We ran rev-vdW-DF2 on a sheet of ordered W0.5Mo0.5Se2 and found that its conduction band minimum below the vacuum level is 3.93 eV. We ran WC on TiNbCu2 [Pmm2] and found that its electronic density of states near the Fermi level (within about 0.2 eV) is 0.729 states/eV per atom and its mean carrier speed at the Fermi energy is 3.773 10⁵ m/s. When ordered In0.25Ga0.75N [Pm, no. 6] (+1% strain applied along the [010] axis) is calculated with GFN1-xTB (tight binding), the mean atomic volume is 14.0 Å3/atom. We ran rigid-ion Morse (force field) on cubic strontium titanate (-1% biaxial strain parallel to (001)) and found that its elastic strain energy is 1.998 meV atom⁻¹ and its mean in-plane stress σ∥ (positive = tensile) is -2.695 GPa. When indium monoselenide [P63mc, no. 186] is calculated with GGA-PBEsol, the ΔHf is -0.28 eV per atom. In the lab, InSe (phase not stated) shows a formation enthalpy of -118 kJ/mol, or -0.6115 eV/atom (powder, 298.15 K, uncertainty 13 kJ/mol, auxiliary data not documented, oxygen combustion calorimetry). We ran GGA-PBEsol on ordered PbSe0.2Te0.8 [R-3m, no. 166] (-1.5% strain applied along the [11-20] axis) and found that its c lattice constant is 55.53 Å, its crystal density is 8.385 g/cm³, its mean nearest-neighbour distance is 3.163 Å, its shortest center-to-vertex distance in the Pb coordination polyhedron is 3.068 Å, its largest Pb–ligand distance in the first coordination shell is 3.218 Å and its average Poisson strain is 0.493 %. When ordered Ge0.5Si0.5CrSe3 [R3, no. 146] is calculated with rVV10 (remark: without LO-TO splitting), the highest optical phonon frequency at Γ is 429 cm⁻¹. We ran GGA-PBE on Tl3AsSe3 [R3m] (+2% biaxial strain in the (10-10) plane) (remark: without LO-TO splitting) and found that its highest optical phonon frequency at Γ is 231 cm⁻¹. We ran GGA-PBE on ordered In0.5Al0.5P [P-4m2, no. 115] and found that its ΔHf is -0.42 eV per atom. When MnFeCo3Ni3 [P4mm] is calculated with PET-OMat-S (machine-learned potential), the single-crystal elastic constant C44 is 123.8 GPa, the Poisson's ratio (Voigt–Reuss–Hill average) is 0.296, the polycrystalline longitudinal sound velocity is 5.625 km/s, the isotropic aggregate VS is 3.030 km/s and the θD^el is 451.3 K. When AlGaInN3 [P3m1, no. 156] (+2.4% strain applied along the [11-20] axis) is calculated with SevenNet-l3i5 (machine-learned potential), the elastic strain energy is 4.532 meV atom⁻¹ and the stress along the uniaxial loading direction (positive for tension) is 4.720 GPa. We ran GGA-PBE on half-Heusler PtHfGe and found that its mean atomic volume is 19.6 Å3/atom. We ran GGA-PBEsol on ordered YSc0.5Ga0.5N2 [P2/m, no. 10] and found that its bulk modulus B is 178 GPa. We ran revPBE on hafnium germanate [Cmmm, no. 65] and found that its calculated bandgap energy is 1.43 eV. We ran HSE on ordered Hf0.5Zr0.25Ti0.25O2 [Pmm2, no. 25] (external pressure of 15 GPa) and found that its calculated smallest direct gap is 3.945 eV. When a sheet of VSnSe4 (-2% uniaxial strain along a shortest lattice vector) is calculated with GGA-PBEsol, the lattice parameter along the a axis is 3.395 Å, the cell length b is 6.617 Å, the mean nearest-neighbour distance is 2.514 Å, the thickness t measured between outermost atomic centres is 3.144 Å, the shortest center-to-vertex distance in the Se coordination polyhedron is 2.463 Å and the largest Se–ligand distance in the first coordination shell is 2.732 Å. When ordered NiSi0.25Ge0.75 [Pm, no. 6] (sheared by +2.4% between the [001] and [100] axes) is calculated with r²SCAN, the electronic density of states near the Fermi level (within about 0.2 eV) is 0.267 states/eV per atom. We ran GGA-PBE on L10 CuNi (+1.5% biaxial strain parallel to (100)) (remark: without LO-TO splitting) and found that its highest optical phonon frequency at Γ is 260 cm⁻¹. When Hf2SnBaO6 [Pmm2, no. 25] (+1.6% biaxial strain parallel to (001)) is calculated with MACE-MPA-0 (machine-learned potential), the elastic strain energy is 6.432 meV atom⁻¹ and the mean in-plane stress σ∥ (positive = tensile) is 4.282 GPa. We ran PBE0 on strontium stannate [Imma, no. 74] and found that its calculated bandgap energy is 4.16 eV. As measured, SrSnO3 (orthorhombic perovskite, Pnma) has a band gap of 4.27 eV (indirect). We ran r²SCAN on chalcopyrite copper aluminum diselenide (remark: doubtful: it includes the strain energy of another functional's geometry) and found that its ΔHf is -0.75 eV per atom. We ran PET-OMAD-S (machine-learned potential) on BeCdNCl [P3m1] and found that its mean atomic volume is 17.2 Å3/atom. When Fe2BiInO6 [R3, no. 146] is calculated with GGA-PBE, the crystal density is 7.248 g/cm³, the mean nearest-neighbour distance is 2.025 Å, the lattice parameter along the a axis is 5.468 Å, the c lattice constant is 14.11 Å and the In-site bond length averaged over the 6 nearest neighbours is 2.224 Å. When CaRu2P2 [I4/mmm] is calculated with PET-OMat-S (machine-learned potential), the mean atomic volume is 16.3 Å3/atom.